Calculated properties

formula, symmetry, method, strong-absorption onset (α = 10 μm⁻¹) [eV], R(589 nm) [%], refractive index n (λ = 589 nm), imaginary part of the refractive index at 589 nm, refractive index n (λ = 193 nm), imaginary part of the refractive index at 193 nm
Zn4Sb3PI4, Cm, rev-vdW-DF2, 1.911, 32.01, 3.454, 0.695, 1.433, 1.492
orthorhombic LaLuTa₂N₄O₂, Fmm2, DFT (PBEsol), 1.660, 35.65, 3.720, 0.918, 2.244, 1.397
trigonal Ca₂CdO₃, P3̄m1, mTASK, 5.069, 8.535, 1.825, 0.000, 2.060, 0.321
trigonal AlGaGe₂S₆, P312, r2SCAN+D3(BJ), 2.484, 27.01, 3.164, 0.002, 2.570, 1.883
orthorhombic La₂OSe₂, Cmcm, DFT (r2SCAN), 2.934, 23.16, 2.856, 0.005, 2.107, 1.914
ullmannite-type IrSbSe, P213, DFT (LDA), 1.688, 52.31, 5.720, 1.679, 1.556, 2.458
PtSiS3, C2/m, sX-LDA, 3.284, 22.02, 2.769, 0.000, 2.603, 1.226
CsKTeCl4I2, I-4m2, mBJ, 2.478, 17.66, 2.450, 0.000, 0.863, 0.024
CsRb2Au3SbAs, Cm, r2SCAN0, 2.978, 25.50, 3.040, 0.000, 1.304, 1.639
monoclinic Cu₂HfSe₂S, P2₁/m, B1WC, 2.357, 31.56, 3.525, 0.355, 2.125, 1.457
monoclinic CaPS₃, C2/m, HSE06+D3(BJ), 4.659, 15.85, 2.323, 0.000, 2.422, 1.391
triclinic KNa₃H₄S₄, P1, DFT (r2SCAN), 5.587, 6.421, 1.679, 0.000, 2.151, 0.559